Calculated properties

| formula | space group | system | theory | remark | result |
|---|---|---|---|---|---|
| missing O atom with N added, near the boundary of amorphous SiO2 on amorphous InGaZnO4 (model 2) | - | 1.8 angstroms inside the SiO2 (amorphous) from interface 2 | HSE06 hybrid DFT | one site in one model; this method missed its lab check | one third of the trace of the 14N hyperfine tensor A, atom with the most spin, charge state +2 35.6 MHz |
| O vacancy occupied by a single H atom in amorphous In-Ga-Zn-O (In:Ga:Zn = 2:1:2) | - | mean value over the sites | r2SCAN meta-GGA | a learned potential made the glass; not checked against measurements | reaction energy (eV/H) for vacancy filling from gaseous H2, empty q = 0, filled q = +1, Fermi level pinned at the CBM, negative = favorable -0.77 eV; reaction energy (eV/H) for vacancy filling from gaseous H2, empty q = +2, filled q = +1, Fermi level pinned at the CBM, negative = favorable -0.43 eV |
| gas-phase dissociation SiMe(CF3) → Si(CF3) + CH3 | - | - | CCSD(T)//ωB97X-D3(BJ) | not checked against measurements | ΔE_diss(0 K) 3.26 eV |
| an extra Al atom in amorphous CaMgSi2O6 | - | charge +3, mean over cells' lowest sites | r2SCAN meta-GGA | this method missed its lab check; a learned potential made the glass | distance from Al to its nearest neighbor 1.77 Å |
| flat-layered hexagonal phase of GaN, with out-of-plane buckling not allowed | - | pinned to the wurtzite polymorph's (0001) surface mesh, biaxial in-plane strain of 0% | r2SCAN meta-GGA | not checked against measurements | total energy relative to the wurtzite-structure film 577.3 meV per formula unit |
| ZnInGaO4 | No. 160 | Ge_{Zn} center, modeled as ordered, q = +2 defects at 1E20/cm³, no phonon scattering by electrons or holes | HSE06 (partly with r²SCAN force constants) + T-matrix and Boltzmann transport | the same calculation in r2SCAN missed its lab check on dopants that give free carriers; the real, disordered material conducts heat much less well | average mass-only phonon-defect scattering rate at 0.5 THz 5.9e-05 ns⁻¹; average mass-only phonon-defect scattering rate at 1 THz 0.0010 ns⁻¹; average mass-only phonon-defect scattering rate at 1.5 THz 0.0059 ns⁻¹; average mass-only phonon-defect scattering rate at 2 THz 0.025 ns⁻¹; average mass-only phonon-defect scattering rate at 3 THz 0.36 ns⁻¹; average mass-only phonon-defect scattering rate at 4 THz 1.7 ns⁻¹ |
| isolated system of one neutral sulfur atom and one neutral molybdenum atom | - | energies in the center-of-mass system, collision at zero impact parameter, lowest state found | scalar-relativistic ωB97M-V | not checked against measurements | classical turning point at 1000 eV 0.538 Å; classical turning point at 3000 eV 0.3668 Å |
| isolated system of one neutral helium atom and one neutral lanthanum atom | - | lowest-energy state found, with respect to the isolated atoms | scalar-relativistic r²SCAN | not checked against measurements | potential energy of interaction with the atoms 0.35 Å apart 670.1 eV; potential energy of interaction with the atoms 0.4 Å apart 485.8 eV; potential energy of interaction with the atoms 0.45 Å apart 363.6 eV; potential energy of interaction with the atoms 0.5 Å apart 277.9 eV |
| Cu | No. 225 | Ni diffusion by exchange with a vacancy, Cu-site substitutional–vacancy pair, vacancy also on the Cu site | optB86b-vdW on r²SCAN geometries | the same calculation in r2SCAN missed its lab check on differences between solutes | activation energy of diffusion with equilibrium vacancies 2.20 eV; activation energy of diffusion at a fixed vacancy concentration 1.06 eV |
| amorphous ternary oxide containing indium and gallium in a mole ratio of 1 to 5 | - | O atom (bonded to 2 Ga; to 1 In and 2 Ga without the defect; 1.52 Å from the defect) at interstitial H (charge -1; as a hydroxyl; nearest metals Ga at 2.5 Å, Ga at 2.5 Å, Ga at 2.7 Å, Ga at 3.0 Å and Ga at 3.1 Å) | r2SCAN meta-GGA | not checked against measurements; a learned potential made the glass; metals trap two of the electrons, and in HSE06 such forms are almost never as stable as charge +1; includes a lasting rearrangement of the glass; without the cell's charged background, about 0.2 eV higher per unit of positive charge; with the core hole its sign may differ | initial-state oxygen 1s core-electron binding energy minus its mean value in the film without defects -0.55 eV; O 1s binding energy shift in the initial-state approximation, relative to the same atom without the defect -0.30 eV |
| BCl3 on amorphous SiO2 with 4.1 Si-CH3 groups/nm² | - | molecular adsorption, coverage 0.69 nm⁻² | r²SCAN+rVV10 | not checked against measurements; one small patch, and a learned potential made the glass; at best metastable, as a reacted form is lower in r2SCAN+rVV10 | adsorption energy (negative if bound) -0.43 eV |
| reaction AlH3(N(CH3)3)* → AlH3* + N(CH3)3* on Al/Ni-terminated NiAl(110) precovered with 8.5 CO per nm² | - | in-plane cell area 0.94 nm² | harmonic transition-state theory on RPBE//rev-vdW-DF2 | only an estimate, as no saddle converged; may be too fast, as any rise to the separated fragments isn't counted | log₁₀ of the reaction probability per gas-surface collision at 300 °C, without blocking by the layer -17.3 |
| clean Ru(0001) | - | RuO4 adsorbed on a full inhibitor layer of pyridine (bound by pyridine → pyridine*; 2.5 per nm²), A = 1.57 nm² per cell | transition-state theory on optB88-vdW//r²SCAN+rVV10 | not checked against measurements; with estimated vibrations | kB T² d ln k_des/dT for molecular desorption at 250 °C 2.37 eV; common logarithm of k_des in s⁻¹ for the molecularly adsorbed species leaving intact at 150 °C -10.5; common logarithm of k_des in s⁻¹ for the molecularly adsorbed species leaving intact at 250 °C -5.1; common logarithm of k_des in s⁻¹ for the molecularly adsorbed species leaving intact at 350 °C -1.4 |
| a-Si3N4 with an areal density of 4.3 per nm² for NH2 and 4.3 per nm² for NH | - | reaction [C2H3O2]* + Ru(EtCp)2 → EtCp* + [C2H3O2]Ru(EtCp) (Ru(EtCp)2 = bis(ethylcyclopentadienyl)ruthenium) at a full inhibitor layer of acetic acid (bound by AcOH + NH2* → C2H3O2* + NH3; 4.3 per nm²), less one molecule per cell,, A = 1.16 nm² per cell | ωB97M-V//r²SCAN+rVV10 | not checked against measurements; from a constrained structure, not a true saddle; its edge-sharing tetrahedra may be unusually reactive; one patch of a glass that a learned potential made; the slab has a lower form | apparent activation energy relative to the separated reactants 4.45 eV; barrier height measured from the adsorbed state 5.58 eV |
| gas-phase reaction GeH3(NiPr2) → GeH3 + NiPr2 | - | - | a collision-limit estimate on ωB97M(2)//PBE0-D3(BJ) | not checked against measurements | log10 of the upper limit to the high-pressure-limit rate constant (s⁻¹) at 200 °C -13.4; log10 of the upper limit to the high-pressure-limit rate constant (s⁻¹) at 300 °C -7.8; log10 of the upper limit to the high-pressure-limit rate constant (s⁻¹) at 400 °C -3.9 |
| amorphous mixed oxide of indium, gallium and zinc in the atomic proportions 4:1:1 | - | In atom (neighbours O at 2.10, 2.11, 2.13, 2.16 and 2.19 Å; nearest metal Zn at 3.06 Å; 2.42 Å from the defect) at an O vacancy (charge +2; the missing O was bonded to 3 In and 1 Zn; nearest metals In at 2.4 Å, In at 2.6 Å, Zn at 2.6 Å, In at 2.7 Å and In at 3.3 Å) | LAK on r²SCAN geometries | such values missed their lab check, which had only other elements; a learned potential made the glass; the sign means little, as η is near 1 | C_Q(¹¹⁵In) 223 MHz; asymmetry parameter η of the electric field gradient tensor 0.91 |
| gas-phase dissociative electron attachment e⁻ + hmds → (CH3)2SiNSi(CH3)3 + CH3⁻ | - | parent molecule: bis(trimethylsilyl)aminyl radical | B2GP-PLYP-D3(BJ)//ωB97X-D3(BJ) | not checked against measurements | thermodynamic threshold energy at 0 K 1.51 eV |
| amorphous Ta2O5 with 4.7×10¹⁴ OH/cm² | - | reaction HfCpCl3 → Hf(C5H5)Cl2* + Cl* (HfCpCl3 = trichloro(cyclopentadienyl)hafnium), A = 1.27 nm² per cell | HSE06-D3(BJ)//r²SCAN+rVV10 | not checked against measurements; one patch of a glass that a learned potential made; the slab has a lower form | reaction energy from the separated reactants to the adsorbed products -1.99 eV |
| Al(CH3CH(CH2)CH3)2(acac)* → Al(CH3CH(CH2)CH3)(acac)* + CH3CH(CH2)CH3* on the Al/Co-terminated CoAl(110) surface | - | acac: acetylacetonate | harmonic transition-state theory on RPBE//rev-vdW-DF2 | the program warned about an electronic state; an earlier saddle may be higher; the reactant is unbound in this method, so this means little | log10(k1/s⁻¹), forward step, T = 200 °C 1.4; log10(k1/s⁻¹), forward step, T = 300 °C 3.4; log10(k1/s⁻¹), forward step, T = 400 °C 4.8 |
| LaNiBN | No. 129 | r2SCAN-relaxed structure | PBEsol + Boltzmann transport with a constant mean free path | the same calculation in r2SCAN missed its lab check | nH(295 K) from the magnitude of the mean Hall coefficient 2.87 ×10²² cm⁻³; Hall mobility μH at 295 K per nanometer of mean free path 1.80 cm2/V·s |
| monoclinic ZrO2 | No. 14 | B_{Zr} center, charge state -1, off-site B (interstitial–vacancy-like), free-carrier scattering neglected, defect concentration 1×10²⁰ cm⁻³, directionally averaged | r²SCAN + T-matrix and Boltzmann transport | this method missed its lab check on dopants that give free carriers; the defect's scattering is probably a little low; the host's anharmonic force constants fit less well than usual | relative decrease in lattice thermal conductivity κL at 300 K 22 %; defect-induced thermal resistivity at 300 K 27 m K/kW |
| corundum (Al2O3) | - | N_{i} center, defect charge -3, conc. 1E20 cm-3, temp. 300 K, relaxation-time approx., w/o free-carrier scattering | HSE06 (partly with r²SCAN force constants) + T-matrix and Boltzmann transport | the same calculation in r2SCAN missed its lab check on dopants that give free carriers; the defect's scattering is probably a little low | phonon frequency at 50% cumulative lattice thermal conductivity 3.8 THz; phonon MFP at 50% thermal conductivity accumulation 69 nm |
| the gas-phase reaction Sn(dmamp)2 + NH3 → Sn(NH2)(dmamp) + Hdmamp | - | dmamp: 1-dimethylamino-2-methyl-2-propoxo | transition-state theory on ωB97M(2)//PBE0-D3(BJ) | not checked against measurements; the saddle lies below the separated products; the barrier from the reactants' complex may be much higher | log10(k_obs/s⁻¹) under pseudo-first-order conditions, 100 Pa co-reactant, 200 °C -5.0; log10(k_obs/s⁻¹) under pseudo-first-order conditions, 100 Pa co-reactant, 300 °C -3.7; log10(k_obs/s⁻¹) under pseudo-first-order conditions, 100 Pa co-reactant, 400 °C -2.8 |
| splitting of surface-bound HCl into chlorine and hydrogen adatoms on the (111) face of rhodium precovered with 6.0 iodine atoms per square nanometer | - | in-plane cell area 1.01 nm² | rev-vdW-DF2 | this method missed its lab check on clean surfaces' barriers; any barrier to entering the layer is left out | apparent activation energy relative to the gas-phase reactant -0.26 eV |